Simulation summary

| Compound | Symmetry | Case | Functional | Theoretical band gap [eV] |
|---|---|---|---|---|
| Ag$_4$CuNiSn$_2$ | Pm, no. 6 | - | LDA | 0.00 |
| Rb$_3$NiO$_2$ | P4$_2$/mnm, no. 136 | +1.5% uniaxial strain along [110] | PBEsol | 0.00 |
| brannerite-type CdV$_2$O$_6$ | C2/m, no. 12 | - | GW (G0W0 from PBEsol) | 3.77 |
| ScBiO3 | Cc | +1.5% uniaxial strain along [001], other dimensions held | HSE06 | 3.85 |